Simulation summary

| compound | functional | remark | migration barrier of the F_Ir–V_Ir complex in the [-111] direction [eV] | migration barrier of the F_Ir–V_Ir complex in the [1-45] direction [eV] | F interstitial migration barrier along [-111] [eV] | F interstitial migration barrier along [1-45] [eV] |
|---|---|---|---|---|---|---|
| diffusion of F along the boundary of a Σ7 (321)[-111] symmetric tilt bicrystal of fcc Ir | r2SCAN | this method missed its lab check | 1.95 | 1.95 | 0.58 | 1.40 |